DFT results

[r2SCAN] titanium disilicide (TiSi2) (#63), iodine trapped by the titanium vacancy, 10 Si and 3 Ti around I, after a single Si atom has migrated from its regular site to one normally occupied by Ti: net Bader charge of iodine = -0.55 e, volume of the I atom's Bader basin = 22.4 Å3